Calculated properties

Formula; Case; Theory; Remark; Initial-state term of the Al 2p XPS chemical shift, measured from the mean peak position within the amorphous Al2O3 layer of the model without the defect [eV]; Al 2p final-state shift, referenced to the mean peak position in the interior of the pristine amorphous Al2O3 [eV]
a-Al2O3/a-InGaZnO4 stack; "Al atom (bonded to 4 O at 1.76 to 1.83 Å; 2.7 Å from the defect's centre; 1.7 Å into the amorphous Al2O3 from the interface) at an O vacancy with added N (charge +4; spin moment 1 μB; 0.4 Å into the amorphous Al2O3 from the interface) in a stack"; PBEsol ΔSCF on HSE06 geometries; "atoms' shifts narrowly missed their lab check; one small model of the interface; includes a wider rearrangement of the stack; an unsure alignment; atoms move off their sites; the passivant doesn't stay bonded at the defect; the frozen core made Al's shifts 12% off in test molecules"; 1.78; -0.11